First-principles data

At the r2SCAN+rVV10 level, Zr(NEtMe)4 adsorbed on bare Cu2O(111) (adsorbed as the whole molecule, 0.81 per square nanometre) (remark: the surface is metastable, as it has a lower form) shows a largest adsorption-induced change in C-N bond length of -0.040 angstrom.